- amorphous SiO2 with 4.1 OH per nm², reaction O-H* + SiH2I2 → O-SiH2I* + HI, 1.45 nm² cell, gas at 10 Pa: transition-state theory on HSE06-D3(BJ)//r²SCAN+rVV10 (remark: r2SCAN+rVV10 missed its lab check on sticking probabilities; one patch of a glass that a learned potential made; the slab has a lower form) Arrhenius activation energy for reaction from the adsorbed state (250 °C) 1.00 eV, log k (base 10, k in s⁻¹) for the surface reaction from the adsorbed state at 250 °C 1.9, log10 of the reverse rate constant in s⁻¹ at 250 °C 3.1, base-10 logarithm of the reactive sticking coefficient, 250 °C -6.6